Mn3FeGe2F12 (C2) was studied in r2SCAN, where its enthalpy of formation equals -2.48 eV atom⁻¹.
GaV$_2$C (R-3m, rhombohedral) was studied in PBEsol, where its enthalpy of formation equals -0.50 eV atom⁻¹.
Ga$_2$NiPt$_4$La (R-3m, rhombohedral) was studied in PET-OMat-S (machine-learned potential), where its enthalpy of formation equals -0.69 eV atom⁻¹.
Within HSE06, CeFeGa2 (Cmcm) (remark: doubtful: it relaxed to a cell whose proportions differ from the given one's by over 8%) is found to have an enthalpy of formation of -0.06 eV atom⁻¹.
Within r²SCAN+rVV10, LiNaK$_4$B$_2$P$_4$ (Cm, monoclinic) is found to have an enthalpy of formation of -0.54 eV atom⁻¹.
SrPdAuAsSb (P4/nmm) was studied in vdW-DF (remark: doubtful: it includes the strain energy of another functional's geometry), where its enthalpy of formation equals -0.55 eV atom⁻¹.
Hf5Fe4Ge (P4/mmm) was studied in PET-OMat-S (machine-learned potential), where its enthalpy of formation equals -0.31 eV atom⁻¹.
Within PET-OMAD-S (machine-learned potential), SnCdSTe (P2$_1$/m, monoclinic) is found to have an enthalpy of formation of -0.37 eV atom⁻¹.
Within HSE06+D3(BJ), Nb$_2$CSe$_2$ (P-3m1, trigonal) is found to have an enthalpy of formation of -0.94 eV atom⁻¹.
Within PBEsol, Cu$_5$Ni$_2$Ru (C2/m, monoclinic) is found to have an enthalpy of formation of 0.14 eV atom⁻¹.
SnMn$_2$ZnO$_6$ (R3, rhombohedral) (moments aligned ferromagnetically) was studied in PBEsol, where its enthalpy of formation equals -1.59 eV atom⁻¹.
Within PBEsol, ScIn2B2N5 (R3m) is found to have an enthalpy of formation of -0.24 eV atom⁻¹.
Within r2SCAN, Co$_5$Ge$_3$ (Cmmm, orthorhombic) (remark: doubtful: it includes the strain energy of another functional's geometry) is found to have an enthalpy of formation of 0.00 eV atom⁻¹.
Cr4AgZnSe8 (F-43m) was studied in PBEsol, where its enthalpy of formation equals -0.46 eV atom⁻¹.
Within GAM, Ge6H16O4P2 (P-1) (remark: doubtful: it includes the strain energy of another functional's geometry) is found to have an enthalpy of formation of -0.29 eV atom⁻¹.
ScInN$_2$ (P3m1, trigonal) was studied in SevenNet-l3i5 (machine-learned potential), where its enthalpy of formation equals -0.80 eV atom⁻¹.